At the DFT (LDA) level, the Ba₃Sn₂O₇ member of the Ruddlesden-Popper homologous series (stress-free, space group I4/mmm, the ideal Ruddlesden-Popper cell's axes a ≤ b) (remark: the same calculation in r2SCAN+rVV10 missed its lab check) shows a soft-mode fraction of the ionic dielectric constant along a of 0.44 and a soft-mode fraction of the ionic dielectric tensor component ε_ion,bb of 0.44.
According to DFT-r2SCAN, a free-standing 4.8 nm thick (110) film of CuAl₂ (I4/mcm, No. 140) (45 atomic layers, both faces Al-terminated and cut 1.35 Å above the next Al layer, 300 K, current along [001]) (remark: not checked against measurements) has a ballistic Landauer conductance per width of 52.4 G₀/nm, an area-specific ballistic conductance G_bal/A of 0.845 ×10¹⁵ S/m², a Sharvin conductance per unit area relative to the bulk value of 0.758 and a σ/σ_bulk (same constant τ) of 0.630.
According to DFT-HSE06, Sc,H-codoped monoclinic ZrO₂ (P21/c) with Sc on 3.12% of cation sites and H on 1.56% of anion sites (stress-free, one quasi-random Zr31ScO63H cell) (remark: not checked against measurements) has a ⟨ε∞⟩ of 4.51.
According to HISS, the F_O–Mg_Si center in α-quartz SiO₂ (net spin 1 μB at charge +2 and 0 μB at charge +1) (remark: it has rearranged away from the named sites; such values missed their lab check) has a luminescence band width at 0 K for capture of an electron by the defect with charge +2 of 0.75 eV.
According to DFT-r2SCAN, a free-standing 1.73 nm thick (100) film of NbAs (I4₁md, No. 109) (10 atomic layers, 300 K, current along [010]) (remark: not checked against measurements; magnetic here, unlike the bulk, perhaps spuriously; functionals differ widely on its moments) has a ballistic conductance per width G/W at -0.2 eV relative to the Fermi level of 6.59 G₀/nm, a ballistic conductance per width G/W at -0.1 eV relative to the Fermi level of 4.38 G₀/nm, a ballistic conductance per width G/W at +0.1 eV relative to the Fermi level of 3.32 G₀/nm and a ballistic conductance per width G/W at +0.2 eV relative to the Fermi level of 3.85 G₀/nm.
According to PBEsol ΔSCF on r²SCAN+rVV10 geometries, a surface F atom (bonded to Mo of the adsorbate; 0.9 Å above the adsorbate-free surface's top heavy atom) beside reacted MoO2Cl2 (turned into Cl2FMoO2 (with F from the slab, on F and Sn)) on fluorinated rutile SnO2(110), with 4.7 terminal F and 4.7 bridging F per nm² (coverage 0.78 per nm²) (remark: its lab check passed, but had no case like this; other products may be lower) has a F 1s BE (vs. E_vac of the adsorbate-free surface, one-point calibration to experiment) of 690.71 eV.
According to harmonic transition-state theory on r²SCAN+rVV10//rev-vdW-DF2, the reaction Sc(Me-amd)Cp2* → ScCp2* + Me-amd* on Al/Sc-terminated Al3Sc(111) precovered with 2.0 Me-amd per nm² (2.03 nm² cell, Me-amd: N,N'-dimethylacetamidinate) (remark: the same calculation in rev-vdW-DF2 missed its lab check on clean surfaces' barriers; may be too fast, as any rise to the separated fragments isn't counted) has a log₁₀ of the forward rate constant kf (s⁻¹) at 200 °C of -19.1, a log₁₀ of the forward rate constant kf (s⁻¹) at 300 °C of -14.2, a log₁₀ of the forward rate constant kf (s⁻¹) at 400 °C of -10.7 and a log10 of the reactive uptake coefficient at 300 °C, excluding site blocking by the layer of -25.4.
According to transition-state theory on PBEsol, a Hf monomer on Pd(100) (remark: the same calculation in r2SCAN+rVV10 missed its lab check on barriers) has a hop frequency per pathway in the easiest direction at 25 °C of 3.7e-12 s⁻¹, a hop frequency per pathway in the easiest direction at 100 °C of 2.2e-07 s⁻¹, a hop frequency per pathway in the easiest direction at 250 °C of 0.063 s⁻¹ and a hop frequency per pathway in the easiest direction at 400 °C of 67 s⁻¹.
At the rev-vdW-DF2 level, HCO adsorbed on RuAl(110) exposing both Al and Ru atoms (remark: this method missed its lab check) shows a formation energy relative to CH₄(g), H₂O(g) and H₂(g) of 0.71 eV.
According to harmonic transition-state theory on r²SCAN+rVV10//rev-vdW-DF2, the reaction Rh(MeCp)(chd)* + O* → Rh(MeCp)* + cyclo[CH(O)CHCH2CH2CHCH]* on Rh(100) (chd: 1,3-cyclohexadiene) (remark: the same calculation in rev-vdW-DF2 missed its lab check on barriers; a ligand is bound by another atom than usual; an adsorbate's ring lies on the surface, and has nearly left its metal; the path may rise further; only an estimate, as no saddle converged) has a log10(k_rev/s⁻¹) at 300 °C, per site at unit coverages of -13.1.
According to DFT-r2SCAN, a Zn atom (bonded to 4 O at 1.95 to 2.10 Å) in amorphous Ga-Zn oxide (Ga:Zn = 5:1) (defect-free, quenched sample 7) (remark: such values missed their lab check; a learned potential made the glass; the sign means little, as η is near 1) has a ⁶⁷Zn NQCC (C_Q) of 17.6 MHz and an electric field gradient asymmetry parameter of 0.93.
At the HSE06 on r²SCAN geometries level, an O atom (bonded to 4 Zn; to 5 Zn without the defect; 2.19 Å from the defect) at an O vacancy (charge +2; the missing O was bonded to 4 Zn; nearest metals Zn at 1.9 Å, Zn at 2.1 Å, Zn at 2.4 Å, Zn at 2.9 Å and Zn at 2.9 Å) in indium zinc oxide (amorphous, 1 In per 3 Zn) (remark: such values missed their lab check; a learned potential made the glass) shows a ¹⁷O C_Q of 2.81 MHz.